Computed values

Mg2Ni3Si2 (Pmma) was studied in r²SCAN, where its closest Ni–Si contact distance equals 2.26 Å and its closest Mg–Ni contact distance equals 2.55 Å.
Cu7Au3Al4 (C2/m) was studied in r²SCAN, where its occupation n_3d per Cu atom equals 9.8, its Cu 3d-band center vs. EF (occupied states) equals -3.32 eV, its occupation n_5d per Au atom equals 9.6, its Au 5d-band center vs. EF (occupied states) equals -5.46 eV, its occupation n_3p per Al atom equals 2.6 and its Al 3p-band center vs. EF (occupied states) equals -4.11 eV.
Within r²SCAN, CaRh2 (Fd-3m) is found to have a ΔEf of -0.44 eV per atom.
NaNbO2 (P6_3/mmc) was studied in r²SCAN, where its effective mass of electrons equals 1.60 mₑ.
BaPdZn3 (Cmcm) was studied in r²SCAN, where its intraband plasma frequency equals 3.75 eV, its r.m.s. Fermi speed equals 5.59 ×10⁵ m/s, its product of resistivity and mean free path equals 20.9 ×10⁻¹⁶ Ω m², its minimum plasma energy ħω_p equals 2.98 eV, its highest plasma frequency ωp in any direction equals 4.21 eV and its resistivity–mean free path product along the best axis equals 17.3 ×10⁻¹⁶ Ω m².
ScFe6Al6 (Immm) was studied in r²SCAN, where its resistivity–mean free path product along the worst axis equals 32.9 ×10⁻¹⁶ Ω m² and its spin polarisation of the current equals 27 %.
NbMo4Cr (P4/mmm) was studied in r²SCAN, where its interband contribution to ε2 at 0.5 eV equals 50, its interband contribution to ε2 at 0.75 eV equals 41, its interband contribution to ε2 at 1 eV equals 48, its interband contribution to ε2 at 1.25 eV equals 64, its interband contribution to ε2 at 1.5 eV equals 42 and its interband contribution to ε2 at 2 eV equals 31.
Within r2SCAN+rVV10, La6SbP4 (Cmcm) is found to have a Sb 5p-band center vs. EF (occupied states) of -2.40 eV, an occupation n_3p per P atom of 3.8 and a P 3p-band center vs. EF (occupied states) of -2.47 eV.